{"compound": "(101) surface of α-cristobalite SiO2 with a single-silanol density of 4.9 nm⁻²", "system": "Mg atom (in C16H36MgN4; bonded to 2 N, and to 2 O of the surface) of reacted bis(N,N'-diisopropylacetamidinato)magnesium (turned into C16H36MgN4 (with H2 from the slab, on O)), adsorbate coverage of 0.61 per nm²", "method": "r2SCAN+rVV10", "remark": "other products may be lower", "shortest Mg–N bond length [Å]": 2.15, "maximum Mg–N bond length [Å]": 2.16, "closest Mg–O contact distance to the surface [Å]": 1.91, "longest Mg–O bond length to the surface [Å]": 1.93, "Δz above the uppermost heavy atom of the adsorbate-free surface [Å]": 0.9}